According to r²SCAN+rVV10, the (100) surface plane of PbSi$_{15}$F$_{64}$ (No. 215) has a specific surface energy of 0.12 J/m2.
At the r²SCAN level, the (103) surface of Ta2Cu (I4/mmm) shows a specific surface energy of 2.36 J/m2.
At the r²SCAN level, the (221) surface of RuSi15B8P8 (C2) (remark: may be polar) shows a specific surface energy of 1.60 J/m2.
At the r²SCAN+U level, the (0001) surface plane of vanadium molybdenum oxide (V$_{2}$Mo$_{2}$O$_{11}$) (No. 166) (remark: perhaps lowered by a distortion) shows a specific surface energy of 0.18 J/m2.
At the r²SCAN level, the (13$\bar{1}$) surface plane of Zn$_{8}$In$_{8}$SbP$_{7}$S$_{8}$ (No. 1) shows a specific surface energy of 0.50 J/m2.
At the r²SCAN level, the (110) surface of ScMg3 (Pm-3m) shows a specific surface energy of 1.08 J/m2.
At the r²SCAN level, the (121) surface plane of scandium cobalt phosphide (Sc$_{3}$Co$_{4}$P$_{4}$) (No. 71) shows a specific surface energy of 1.46 J/m2.
According to r²SCAN+U+rVV10, the (101) surface plane of CaLaFeWO$_{6}$ (No. 1) (remark: may be polar) has a specific surface energy of 1.40 J/m2.
At the r²SCAN+rVV10 level, the (10$\bar{2}$) surface plane of Cs$_{3}$HTe$_{2}$ (No. 14) shows a specific surface energy of 0.23 J/m2.
At the r²SCAN+rVV10 level, the (11$\bar{1}$) surface plane of Cd$_{2}$Si$_{2}$SbP$_{3}$ (No. 5) shows a specific surface energy of 0.80 J/m2.
At the r²SCAN level, the (10$\bar{1}$0) surface plane of Sr$_{3}$MgTa$_{2}$O$_{9}$ (strontium magnesium tantalate) (No. 164) shows a specific surface energy of 1.29 J/m2.
According to r²SCAN, the (11$\bar{2}$) surface plane of Ca-Ag-Zn compound Ca$_{2}$AgZn$_{3}$ (No. 8) has a specific surface energy of 0.84 J/m2.
At the r²SCAN level, the (312) surface plane of Ti-Rh-Be compound TiRh$_{4}$Be$_{3}$ (No. 123) shows a specific surface energy of 2.73 J/m2.
At the r²SCAN level, the (001) surface plane of Ca-Rh compound CaRh$_{3}$ (No. 12) shows a specific surface energy of 1.56 J/m2.
At the r²SCAN level, the (111) surface plane of BaSrNdSbO$_{6}$ (No. 216) (remark: perhaps lowered by a distortion) shows a specific surface energy of 1.38 J/m2.
At the r²SCAN level, the (2$\bar{1}$0) surface plane of strontium hafnium molybdenum oxide (Sr$_{24}$Hf$_{5}$MoO$_{36}$) (No. 147) shows a specific surface energy of 0.86 J/m2.